Computed values

C [Fd-3m], Mg_C–Al_C center by HSE06 → binding energy of the complex for E_F at the VBM (isolated defects minus complex) 3.83 eV, binding energy of the complex for E_F at midgap (isolated defects minus complex) 3.26 eV, binding energy of the complex for E_F at the CBM (isolated defects minus complex) -1.78 eV, binding energy of the complex for neutral pair from neutral constituents (isolated defects minus complex) 4.40 eV
wurtzite GaN [P6_3mc], Sn_Ga–Li_Ga center by HSE06 → binding energy of the complex for Li_Ga (q = 0) + Sn_Ga (q = +1) -> (Li_Ga-Sn_Ga) (q = +1) (isolated defects minus complex) 0.32 eV, binding energy of the complex for Li_Ga (q = -1) + Sn_Ga (q = +1) -> (Li_Ga-Sn_Ga) (q = 0) (isolated defects minus complex) 0.64 eV, binding energy of the complex for Li_Ga (q = -2) + Sn_Ga (q = +1) -> (Li_Ga-Sn_Ga) (q = -1) (isolated defects minus complex) 1.00 eV
bixbyite In2O3, C_O–Al_In center by HSE06 (remark: the host may rearrange around C_O(+4)) → binding energy of the complex for Al_In (q = 0) + C_O (q = +4) -> (Al_In-C_O) (q = +4) (isolated defects minus complex) 0.90 eV
monoclinic HfO2 [P21/c], Ba on Hf's site next to In on Hf's site by HSE06 (remark: the host may rearrange around Ba_Hf–In_Hf(0); the host may rearrange around Ba_Hf(+1); a lower state of Ba_Hf(+1) may be missing; the host may rearrange around In_Hf(+1)) → binding energy of the complex for Fermi level at the host's own trapped hole's level (isolated defects minus complex) 0.31 eV
alpha-Al2O3 [R-3c], Ca on Al's site next to Zn on Al's site by HSE06 → binding energy of the complex for E_F at midgap (isolated defects minus complex) -0.44 eV, binding energy of the complex for E_F at the CBM (isolated defects minus complex) -0.44 eV, binding energy of the complex for neutral pair from neutral constituents (isolated defects minus complex) 0.77 eV
monoclinic ZrO2, Sc_Zr–Ge_Zr center by HSE06 (remark: the host may rearrange around Ge_Zr–Sc_Zr(+1); the host may rearrange around Sc_Zr(+1)) → binding energy of the complex for Fermi level at the host's own trapped hole's level (isolated defects minus complex) 0.16 eV
alpha-quartz SiO2 [P3221], Zr on Si's site next to Zr on Si's site by HSE06 → binding energy of the complex for E_F at the VBM (isolated defects minus complex) 0.48 eV, binding energy of the complex for E_F at midgap (isolated defects minus complex) -0.24 eV, binding energy of the complex for E_F at the CBM (isolated defects minus complex) 0.02 eV, binding energy of the complex for neutral pair from neutral constituents (isolated defects minus complex) -0.24 eV
β-Si3N4, B_Si–Al_Si center by HSE06 → binding energy of the complex for Al_Si (q = 0) + B_Si (q = 0) -> (Al_Si-B_Si) (q = 0) (isolated defects minus complex) 0.84 eV, binding energy of the complex for Al_Si (q = -1) + B_Si (q = 0) -> (Al_Si-B_Si) (q = -1) (isolated defects minus complex) 0.39 eV, binding energy of the complex for Al_Si (q = -1) + B_Si (q = -1) -> (Al_Si-B_Si) (q = -2) (isolated defects minus complex) -0.56 eV